First-principles data

Si(100)-(2×1):F with one F per dimer atom, etch step (*Si)SnF3 + *Si-F → *Si + *Si + SnF4(g) (SnF4 leaving, with a neighbour's F; once the site has reacted with 2 F2; Sn in place of the reacting Si atom), 1.18 nm² cell by r2SCAN+rVV10 (remark: its k-points omit Γ, so the gap may be too wide; may include the relief of strain in an etched pit) → calculated thin-slab band gap including surface states after the reaction step and removal of any gaseous product 0.92 eV